Calculated properties

## the aqueous cleavage of the Si-N bond of SiF3-NHSiH3 (a cluster model of silicon nitride) by F⁻, 3 further explicit waters, etchant at 1 mol/L, associative path
PBE0-D3(BJ)/SMD//B3LYP-D4 results
remark: this method missed its lab check; ωB97M-V's Si-N barriers are far below those from measured etch rates
overall free-energy barrier ΔG‡ (25 °C, largest climb from the reactants or any earlier minimum): 45.1 kJ mol⁻¹
log10 of the per-bond transition state theory rate in s⁻¹ at 25 °C in 1 M etchant: 4.9

## the aqueous cleavage of the Si-N bond of Si(NH2)2F-NHSiH3 (a cluster model of silicon nitride) by HF, 1 further explicit water, etchant at 1 mol/L, associative path
ωB97M-V/SMD//B3LYP-D4 results
remark: this method missed its lab check; probably overstates the barrier, as another protonated group would leave first; ωB97M-V's Si-N barriers are far below those from measured etch rates
overall free-energy barrier ΔG‡ (25 °C, largest climb from the reactants or any earlier minimum): 84.6 kJ mol⁻¹
log10 of the per-bond transition state theory rate in s⁻¹ at 25 °C in 1 M etchant: -2.0

## Zr–N bond scission in Zr(OH)$_3$-NHZr(OH)$_3$ (oxidized Zr nitride surface cluster) by aqueous H$_2$O$_2$ with retention of the O–O bond, 3 further explicit waters, etchant at 1 mol/L, a path on which the metal first binds the new group
ωB97M-V/SMD//B3LYP-D4 results
remark: this method missed its lab check; the metal has fewer neighbors than in many solids, so may react far more easily than its film; the metal may hold too few waters; ωB97M-V's barriers on metals are below measured ones; forms with a further bridge, which can be much lower, were left out
overall free-energy barrier ΔG‡ (25 °C, largest climb from the reactants or any earlier minimum): 56.6 kJ mol⁻¹
log10 of the per-bond transition state theory rate in s⁻¹ at 25 °C in 1 M etchant: 2.9

## breaking of the In–O bond in the In$_2$O$_3$ model compound In(OH)$_2$(H$_2$O)-OIn(OH)$_2$(H$_2$O) by the HO$_2$⁻ ion (its O–O bond remaining unbroken) under aqueous conditions, 3 further explicit waters, etchant at 1 mol/L, a path on which the metal first binds the new group
ωB97M-V/SMD//B3LYP-D4 results
remark: this method missed its lab check; the metal has fewer neighbors than in many solids, so may react far more easily than its film; the metal may hold too few waters; ωB97M-V's barriers on metals are below measured ones; forms with a further bridge, which can be much lower, were left out
overall free-energy barrier ΔG‡ (25 °C, largest climb from the reactants or any earlier minimum): 40.1 kJ mol⁻¹
log10 of the per-bond transition state theory rate in s⁻¹ at 25 °C in 1 M etchant: 5.8